formula & system & method & remark & C_Q(¹⁷O) [MHz] & electric-field-gradient (EFG) asymmetry η \\
\hline
amorphous InGaZnO4 & O atom (bonded to 3 In and 1 Zn; 3.20 Å from the defect) at an O vacancy holding one H (charge -1; as H on metal; the missing O was bonded to 2 In, 1 Ga and 1 Zn; nearest metals In at 1.6 Å, In at 2.0 Å, Zn at 2.2 Å, Ga at 3.3 Å and Ga at 3.4 Å) & r2SCAN & such values missed their lab check; a learned potential made the glass; metals trap two of the electrons, and in HSE06 such forms are almost never as stable as charge +1 & 1.41 & 0.42 \\